{"formula": "MgSe₂O₅", "sg": "Pbcn", "case": "O-site N (NO), multiplicity 4, Wyckoff letter c, fractional position 0, 0.43, 0.25", "xc": "r2SCAN with HSE06 band edges", "trap level Et − Ev (0/+1) [eV]": 0.23, "trap depth Ec − Et (0/+1) [eV]": 4.17, "trap level Et − Ev (-1/0) [eV]": 1.41, "trap depth Ec − Et (-1/0) [eV]": 2.99}
{"formula": "Laves phase Cu₃Mg₂Si", "case": "dilute Ga solute", "xc": "r²SCAN", "remark": "it replaces Si; with a chemical potential of -0.85 eV for the replaced atom", "ΔH_sol (elemental solute reference) [eV]": -0.85}
{"formula": "LuInSi2O7", "sg": "C2/m", "case": "random alloy", "xc": "HSE06", "calculated SOC-corrected band gap [eV]": 5.19, "calculated Eg bowing factor [eV]": 1.61, "bowing parameter with spin-orbit coupling [eV]": 1.75}
{"formula": "ScY₂N₃", "sg": "P-3m1", "case": "native Sc interstitial (Scᵢ)", "xc": "HSE06", "remark": "further charges may be stable", "trap level Et − Ev (+2/+3) [eV]": 0.99, "trap depth Ec − Et (+2/+3) [eV]": 0.00, "trap level Et − Ev (+1/+2) [eV]": 0.99, "trap depth Ec − Et (+1/+2) [eV]": 0.00, "trap level Et − Ev (0/+1) [eV]": 0.99, "trap depth Ec − Et (0/+1) [eV]": 0.00}
{"formula": "GaZnAsS", "sg": "R3m", "case": "Zn-site Li (LiZn), optimal growth conditions for forming the defect", "xc": "r2SCAN with HSE06 band edges", "E_form at the VBM (q = 0) [eV]": 0.75, "E_form at the VBM (q = -1) [eV]": 0.79}
{"formula": "RuFeTiSi", "sg": "F-43m", "case": "Ru vacancy defect (VRu), optimal growth conditions for forming the defect", "xc": "r2SCAN with HSE06 band edges", "remark": "further charges may be stable", "formation energy ΔEf with the Fermi level at the center of the bandgap [eV]": -0.09}
{"formula": "Zn₃Zr₃N(100) slab", "sg": "Fd-3m", "case": "top layer a half layer of Zr, then Zr", "xc": "r²SCAN", "γ_avg [J/m²]": 2.10, "directionally averaged mean tensile surface stress f [N/m]": 0.8}
{"formula": "GaPd₅As(112) slab", "sg": "P4/mmm", "case": "top layer 2 Pd, then PdGaAs", "xc": "r²SCAN", "work function Φ [eV]": 4.8}
{"formula": "SrMoN3", "sg": "P1", "case": "Mo vacancy, site 1a at 0.48 0.51 0.98, in equilibrium with the phases into which the crystal would decompose", "xc": "r2SCAN with HSE06 band edges", "remark": "further charges may be stable", "E_form at the VBM (q = +4) [eV]": 0.07, "E_form at the VBM (q = +3) [eV]": 0.13, "E_form at the VBM (q = +2) [eV]": 0.69, "E_form at the VBM (q = +1) [eV]": 1.58, "E_form at the VBM (q = 0) [eV]": 2.99}
{"formula": "Bi₃Co(011) slab", "sg": "P2₁/c", "case": "top layer Bi, then Bi and Bi", "xc": "r2SCAN+rVV10", "γ_surf [J/m²]": 0.3}
{"formula": "NbInBa₂O₆", "sg": "Fm-3m", "case": "O vacancy defect (VO), optimal growth conditions for forming the defect", "xc": "r2SCAN with HSE06 band edges", "E_form at the VBM (q = +2) [eV]": -4.47, "E_form at the VBM (q = +1) [eV]": -1.41, "E_form at the VBM (q = 0) [eV]": 1.66, "E_form at the VBM (q = -1) [eV]": 6.08, "E_form at the VBM (q = -2) [eV]": 10.82}
{"formula": "ScKO₂", "sg": "R-3m", "case": "Sc vacancy defect (VSc)", "xc": "r2SCAN with HSE06 band edges", "number of unpaired spins in charge state -2": 1, "number of unpaired spins in charge state -3": 0.00}
{"formula": "alpha-Al₂O₃", "sg": "R-3c", "case": "O-Ge pair (Oᵢ–Ge_Al)", "xc": "PBE0", "Eb (energy cost of separating the pair) for Ge_Al (q = +1) + Oᵢ (q = +1) -> (Ge_Al–Oᵢ) (q = +2) [eV]": -0.36, "Eb (energy cost of separating the pair) for Ge_Al (q = +1) + Oᵢ (q = 0) -> (Ge_Al–Oᵢ) (q = +1) [eV]": -0.15, "Eb (energy cost of separating the pair) for Ge_Al (q = +1) + Oᵢ (q = -2) -> (Ge_Al–Oᵢ) (q = -1) [eV]": 0.92, "Eb (energy cost of separating the pair) for Ge_Al (q = -1) + Oᵢ (q = -2) -> (Ge_Al–Oᵢ) (q = -3) [eV]": 0.07}
{"formula": "SnHfS₃", "sg": "Pnma", "case": "native S interstitial (Sᵢ)", "xc": "r2SCAN+rVV10 with HSE06 band edges", "remark": "further charges may be stable", "trap level Et − Ev (-2/0) [eV]": 1.28, "trap depth Ec − Et (-2/0) [eV]": 0.39}
{"formula": "ZnO", "sg": "F-43m", "case": "Cr on Zn's site, in the growth that favours it most", "xc": "r2SCAN with HSE06 band edges", "remark": "further charges may be stable", "formation energy ΔEf with the Fermi level at the center of the bandgap [eV]": -0.02}
{"formula": "cubic ReO₃(111) slab", "sg": "Pm-3m", "case": "top layer a half layer of O, then Re", "xc": "r²SCAN", "isotropic part of the surface stress tensor (positive for tension) [N/m]": -2.9}
{"formula": "3C-SiC", "sg": "F-43m", "case": "interstitial Mg, in the growth that favours it most", "xc": "r2SCAN with HSE06 band edges", "remark": "further charges may be stable", "formation energy ΔEf with the Fermi level at the center of the bandgap [eV]": 4.53}
{"formula": "BiSb₇Te₁₂", "sg": "C2/m", "case": "Sb vacancy defect (VSb), lattice site 8j, frac. coords. 0.15 0.38 0.19, grown under conditions where the defect forms most readily", "xc": "r2SCAN+rVV10 with HSE06 band edges", "E_form at the VBM (q = +1) [eV]": 1.11, "E_form at the VBM (q = 0) [eV]": 0.65, "E_form at the VBM (q = -1) [eV]": 0.65, "E_form at the VBM (q = -2) [eV]": 0.65, "E_form at the VBM (q = -3) [eV]": 0.66}
{"formula": "ErPO4", "sg": "I41/amd", "case": "Ca on Er's site", "xc": "r2SCAN with HSE06 band edges", "remark": "further charges may be stable", "N_unpaired (excluding 4f, q = 0)": 1, "N_unpaired (excluding 4f, q = -1)": 0.00}
{"formula": "HfCuTlS₃(011) slab", "sg": "Cmcm", "case": "top layer Cu, then S", "xc": "r²SCAN", "surface relaxation Δz of the outer Cu atoms (relative to the slab center, outward positive) [Å]": -0.28}
{"formula": "scheelite-type MoBaO₄", "sg": "I4₁/a", "case": "O-site N (NO)", "xc": "r2SCAN with HSE06 band edges", "number of unpaired spins in charge state +3": 0.00, "number of unpaired spins in charge state +2": 1, "number of unpaired spins in charge state +1": 0.00, "number of unpaired spins in charge state 0": 1, "number of unpaired spins in charge state -1": 0.00}
{"formula": "Si₂Se₃S", "sg": "Cm", "case": "self-trapped electron", "xc": "r2SCAN+rVV10", "remark": "no self-trapped carrier was found", "polaron self-trapping energy [eV]": 0.00}
{"formula": "C₆H₃B₃F₉K₃(001) slab", "sg": "P-1", "case": "top layer F, then F and B", "xc": "r2SCAN+rVV10", "γ_surf [J/m²]": 0.2}
{"formula": "Al₄SbAs₃", "sg": "P-43m", "case": "antisite As on the Al sublattice (AsAl)", "xc": "r2SCAN+rVV10 with HSE06 band edges", "number of unpaired spins in charge state +2": 0.00, "number of unpaired spins in charge state +1": 1, "number of unpaired spins in charge state 0": 0.00}